Calculated properties

formula & space group & theory & result \\
\hline
VInCaF$_6$ & P312 & r²SCAN+U & mean phonon frequency (Ca) 225 cm-1; mean phonon frequency (In) 50 cm-1; mean phonon frequency (V) 313 cm-1; mean phonon frequency (F) 255 cm-1 \\
TiCoBi & F-43m & DFT-r2SCAN & mean phonon frequency (Ti) 218 cm-1; mean phonon frequency (Co) 215 cm-1; mean phonon frequency (Bi) 116 cm-1 \\
GeSi & P-6m2 & DFT-r2SCAN & mean phonon frequency (Ge) 190 cm-1; mean phonon frequency (Si) 337 cm-1 \\
CdZnSn2Sb4 & I-4 & r²SCAN+rVV10 & mean phonon frequency 121 cm-1; Debye temperature of the mean phonon frequency 232 K; widest phonon gap 0 cm-1; zero point energy 22.5 meV/atom; isochoric specific heat at 298 K 0.214 J/(g K) \\
IrFeMg$_2$O$_6$ & R3 & r²SCAN+U & mean phonon frequency (Mg) 324 cm-1; mean phonon frequency (Fe) 235 cm-1; mean phonon frequency (Ir) 195 cm-1; mean phonon frequency (O) 447 cm-1 \\
NbLiCs$_2$S$_4$ & P-1 & r²SCAN+rVV10 & mean phonon frequency (Cs) 55 cm-1; mean phonon frequency (Li) 311 cm-1; mean phonon frequency (Nb) 222 cm-1; mean phonon frequency (S) 210 cm-1 \\
PdGd$_2$BaO$_5$ & P4/mbm & DFT-r2SCAN & mean phonon frequency (Ba) 97 cm-1; mean phonon frequency (Gd) 136 cm-1; mean phonon frequency (Pd) 212 cm-1; mean phonon frequency (O) 372 cm-1 \\
cubic NiP$_2$ & Pa-3 & DFT-r2SCAN & mean phonon frequency (Ni) 263 cm-1; mean phonon frequency (P) 333 cm-1 \\